At the HSE06//r2SCAN+rVV10 level, the reaction NH3(g) → N(surface) + 3/2 H2(g) on initially clean Si(100)-p(2×2) with buckled dimers after adsorption of 10.2 N atoms per nm² (1.18 nm² surface cell) (remark: r2SCAN+rVV10 missed its lab check on metals; a rebuilt layer, which a real surface needn't reach) shows a mean energy of reaction for building up this coverage from zero of -0.26 eV.
According to RPBE//r2SCAN+rVV10, the reaction HBr(g) → Br(surface) + 1/2 H2(g) on initially bare Mo(211), after adsorbing 12.4 Br per nm² (0.97 nm² cell) (remark: r2SCAN+rVV10 missed its lab check; a rebuilt layer, which a real surface needn't reach; r2SCAN+rVV10's magnetism here may be an artefact) has a mean energy of reaction for building up this coverage from zero of -0.93 eV.
At the rev-vdW-DF2//r2SCAN+rVV10 level, the reaction NH3(g) → N(surface) + 3/2 H2(g) on N-covered Ru(10-10) at a coverage of 13.1 N atoms/nm², starting from the clean surface (0.92 nm² surface cell) (remark: r2SCAN+rVV10 missed its lab check; a rebuilt layer, which a real surface needn't reach; r2SCAN+rVV10's magnetism here may be an artefact) shows a mean energy of reaction for building up this coverage from zero of 0.52 eV.
According to r2SCAN+rVV10, the reaction O(g) → O(surface) on O adsorbed at 3.1 per nm² on Ge(100)-(2×1) with one Cl terminating each dimer atom (1.28 nm² surface cell) (remark: this method missed its lab check on metals; a rebuilt layer, which a real surface needn't reach) has a mean energy of reaction for building up this coverage from zero of -5.31 eV.
According to r2SCAN+rVV10, the reaction H2O(g) → O(surface) + H2(g) on initially bare Ag(111), after adsorbing 1.2 O per nm² (0.86 nm² cell) (remark: this method missed its lab check) has a mean energy of reaction for building up this coverage from zero of 1.82 eV.
At the r2SCAN+rVV10 level, the reaction O(surface) + 1/2 S2(g) → S(surface) + 1/2 O2(g) on initially bare rutile SnO2(110), after replacing 2.3 O per nm² by S (1.29 nm² surface cell) (remark: not checked against measurements; sensitive to the slab's thickness) shows a mean energy of reaction for building up this coverage from zero of 1.04 eV.
According to r2SCAN+rVV10, the reaction HI(g) → I(surface) + 1/2 H2(g) on I-covered Al(100) at a coverage of 6.3 I atoms/nm², starting from the clean surface (1.27 nm² surface cell) (remark: this method missed its lab check; a rebuilt layer, which a real surface needn't reach) has a mean energy of reaction for building up this coverage from zero of -1.54 eV.
At the RPBE//r2SCAN+rVV10 level, the reaction HF(g) → HF(surface, split or whole) on GaN(0001) with 75% of the surface Ga atoms terminated by OH and 25% by H2O, after adsorption of 1.9 HF/nm² (1.05 nm² surface cell) (remark: not checked against measurements; a rebuilt layer, which a real surface needn't reach; the polar slab has an unscreened field; the starting surface has a lower form) shows a mean energy of reaction for building up this coverage from zero of -1.51 eV.